Calculated properties

| crystal | space group | case | method | remark | result |
|---|---|---|---|---|---|
| Au5YMg4 | P4/mmm | Ga_Au center (site 1 of 3), 1 in 20 | r2SCAN | - | average distance from the dopant site to its 14 nearest neighbors 3.048 Å; relative change in mean atomic volume 0.265 % |
| SnFeNb6 | Pm-3 | Ti_Nb center, 1 in 24 | r2SCAN | doubtful: the cells may be in different spin or electronic states, so their differences needn't come from the stated change | average distance from the dopant site to its 14 nearest neighbors 3.021 Å |
| Zn4PtMg5 | P4/mmm | Al_Mg center (next to 6 Mg and 8 Zn), 1 in 20 | r2SCAN | - | average distance from the dopant site to its 14 nearest neighbors 2.967 Å; relative change in mean atomic volume -0.377 % |
| SnAg5Mg6 | Immm | In_Sn center, 1 in 4 | r2SCAN | - | average distance from the dopant site to its 14 nearest neighbors 3.118 Å; relative change in mean atomic volume -0.260 % |
| Zn8Pd4La | C2/m | Ni_Zn center (14-fold site), 1 in 16 | r2SCAN | doubtful: the cells may differ in a second way, such as a distortion that only some of them made, so their differences needn't come from the stated change | average distance from the dopant site to its 14 nearest neighbors 2.955 Å |